formula & space group & case & theory & remark & work function change relative to the clean surface [eV] \\
\hline
Ru & P63/mmc & In impurity on the (0001) surface, close-packed A step with fourfold microfacet, stepped (01-19) without reconstruction (A and B steps alternate, average terrace width 10.5 Å), substitutional In_Ru in the topmost layer at the terrace center, 8.1 Å of step per In & PBEsol & converged only to about 0.04 eV & -0.09 \\
Cu & Fm-3m & H atom adsorption on the (111) surface, H in an fcc hollow at the {100}-microfaceted (A) step of unreconstructed (557), coordinated to 1 step-edge Cu and 2 terrace Cu, terrace width 12.4 Å, H spacing 7.6 Å along the step & PBEsol & converged only to about 0.04 eV & 0.05 \\
Pd & Fm-3m & solute In on the (111) surface, unreconstructed, with the B step (close-packed, with a triangular microfacet), on the vicinal (332) surface with terraces 12.7 Å wide, one In per 8.2 Å of step, with In in place of a step-edge Pd atom & PBEsol & converged only to about 0.04 eV & -0.08 \\
Mo & Im-3m & F atom adsorption on the (110) surface, surface: vicinal (5 4 -1), unreconstructed, step direction: [1-11], terrace width: 11.5 Å, coverage: 1 F per 8.1 Å of step, site: terrace center, Mo neighbors: 2 (terrace) & PBEsol & converged only to about 0.04 eV & 0.09 \\